First-principles data

When KPtGe2As (space group I4mm) is calculated with r2SCAN+rVV10, the total magnetic moment per atom is 0.00 μB per atom. When CsGaH2 (space group Pnma) is calculated with r2SCAN, the total magnetic moment per atom is 0.00 μB per atom. When As2TeSe2 (space group P2_1/c) is calculated with r2SCAN+rVV10, the total magnetic moment per atom is 0.00 μB per atom. We ran r2SCAN+rVV10 on RbHf2N3 (space group P-3m1) and found that its total magnetic moment per atom is 0.00 μB per atom. We ran r2SCAN on Pr3Pt2P (space group Cmmm) (remark: 4f moments left out) and found that its total magnetic moment per atom is 0.00 μB per atom. When Li6O(O2)2 (space group P-3m1) is calculated with r2SCAN, the total magnetic moment per atom is 0.00 μB per atom. We ran r2SCAN+rVV10 on Nb3Rh2Bi2 (space group I4/mmm) and found that its total magnetic moment per atom is 0.00 μB per atom. When RhCu6Au (space group Cmcm) is calculated with r2SCAN, the total magnetic moment per atom is 0.00 μB per atom.